ωB97M-V//r²SCAN+rVV10 with a CCSD(T) cluster correction predicts that the ligand transfer F* + BF2Cl → Cl* + BF3, which hands Cl to a top Si atom (originally bonded to 3 O and 1 F) on α-cristobalite SiO$_{2}$(101), θ(F) = 4.9 nm⁻² (1.63 nm² surface cell) (remark: r2SCAN+rVV10 missed its lab check on barriers) has an activation barrier (from the adsorbed state) of 1.47 eV, a transition-state energy (relative to the separated reactants) of 1.17 eV, a reverse barrier (from the adsorbed products) of 1.54 eV and an overall barrier (largest rise from any state to a later one, desorption included) of 1.47 eV.